First-principles data

a-Si3N4 with 4.3 NH2/nm² and 4.3 NH/nm², C atom (in C5HF6O2, which has no bond to the surface; bonded to O and 2 C; one of 2 alike) of reacted hexafluoroacetylacetone (enol) (split into C5HF6O2 (with no bond to the surface) and H (on N)), surface concentration Γ = 0.86 nm⁻²
functional: r²SCAN ΔSCF on r²SCAN+rVV10 geometries
remark: not checked against measurements; one small patch, and a learned potential made the glass; the surface is metastable, as it has a lower form; other products may be lower
initial-state part of the C 1s shift (relative to C bonded to O and 2 C in gaseous Hhfac, 1.23, 1.43 and 1.54 Å from its heavy neighbours): -2.13 eV

CuCl2 (bulk) [C2/m], etch reaction CuCl2(s) + 2 H2(g) → CuH2(g) + 2 HCl(g)
functional: HSE06-D3(BJ)//r²SCAN+rVV10
remark: only r2SCAN+rVV10 has a lab check's verdict
net reaction energy per atom removed: 4.41 eV

hydroxylated wurtzite ZnO(0001), with 5.6 bridging OH per nm², surface Zn atom (bonded to 4 O, and to O of the adsorbate; 1.1 Å below the adsorbate-free surface's top heavy atom) beside the adsorbed product of the step OH* + CF3COOH → O2CCF3* + H2O, coverage 0.92 per nm²
functional: r²SCAN+rVV10
remark: the slab has an unscreened polarization field; the product may have lower forms
length of the shortest zinc–oxygen bond: 1.97 Å
largest bonded Zn–O distance: 2.25 Å
surface–adsorbate Zn–O bond length: 2.14 Å

gas-phase reaction SnMe3(NMe2) → SnMe2(NMe2) + Me
functional: a collision-limit estimate on r²SCAN-D4//PBE0-D3(BJ)
remark: not checked against measurements
log10 of an upper bound on the high-pressure rate constant in s⁻¹ at 200 °C: -8.3
log10 of an upper bound on the high-pressure rate constant in s⁻¹ at 300 °C: -3.7
log10 of an upper bound on the high-pressure rate constant in s⁻¹ at 400 °C: -0.4